DFT results

Crystal	Symmetry	System	Method	Result
K2SrV3F12	C2/m	-	r2SCAN+U	DOS effective mass md* of the conduction band 10 m₀; CB effective density of states at 300 K 8.3e+20 cm⁻³; gap to the next-higher conduction band in the same spin channel 0.00 eV; absolute energy difference between the majority- and minority-spin conduction band edges 1.80 eV; effective mass of a hole (m*h) 3.5 m₀; hole DOS mass mdh 3.4 m₀
ScSbO3	C2/c	-	r2SCAN	elastic stiffness C46 -0.6 GPa
Ba2TeSe	P4/mmm	-	HSE06	computed direct band gap 2.47 eV; computed band gap with SOC 2.20 eV; computed smallest direct gap including spin–orbit coupling (SOC) 2.20 eV
Zr4ZnSn	P4/mcc	-	r2SCAN	computed band gap with SOC 0.00 eV
TaNi9Sb2	P4/mmm	121Sb Mössbauer effect	r2SCAN	Sb isomer shift δ (vs. InSb) 3.20 mm/s; eQV_zz(Sb) -1.17 mm/s; principal component of the electric field gradient at the antimony site 2.66 ×10²¹ V/m²; asymmetry parameter of the electric field gradient at Sb 0.00
LaSc2	R-3m	-	r2SCAN	principal component of the electric field gradient at the lanthanum site -10.2 ×10²¹ V/m²; asymmetry parameter of the electric field gradient at La 0.00; magnitude of the La quadrupole coupling constant 50.6 MHz; highest ν_NQR(La) 10.9 MHz; principal component of the electric field gradient at the scandium site 1.76 ×10²¹ V/m²; asymmetry parameter of the electric field gradient at Sc 0.00
PrCoSi	P4/nmm	-	r2SCAN	volume-normalised absorption cross-section of a small spherical particle in water over 400–700 nm 16 μm²/μm³; volume-normalised absorption cross-section of a small spherical particle in water over 700–1350 nm 5.8 μm²/μm³
VMnCo2	P4/mmm	-	r2SCAN	site-resolved magnetic moment (V) -1.69 μ_B; site-resolved magnetic moment (Mn) 2.89 μ_B; site-resolved magnetic moment (Co) 1.54 μ_B
La3HfBi5	P63/mcm	-	r2SCAN+rVV10	interband part of Im ε(ω) at a photon energy of 0.5 eV 27; interband part of Im ε(ω) at a photon energy of 0.75 eV 27; interband part of Im ε(ω) at a photon energy of 1 eV 19; interband part of Im ε(ω) at a photon energy of 1.25 eV 16; interband part of Im ε(ω) at a photon energy of 1.5 eV 20; interband part of Im ε(ω) at a photon energy of 2 eV 21
KGdFeO3	Cmcm	-	r2SCAN+U	energy separation between the spin-up and spin-down valence band maxima 0.33 eV; opposite-spin conduction band edge above the CBM 0.55 eV
Ba3In2As4	Pnnm	-	r2SCAN+rVV10	Pugh's ratio B/G 1.68; longitudinal sound velocity 3.63 km/s; speed of sound (transverse waves) 2.09 km/s; average sound velocity 2.32 km/s; Debye temp. 217 K; minimum lattice thermal conductivity 0.43 W/m-K
CaHf3TiSe8	R-3m	-	r2SCAN+rVV10	3d-projected local density of states at the Fermi level per eV per calcium atom 0.052; 5d-projected local density of states at the Fermi level per eV per hafnium atom 0.29; 3d-projected local density of states at the Fermi level per eV per titanium atom 1.32; 4p-projected local density of states at the Fermi level per eV per selenium atom 0.054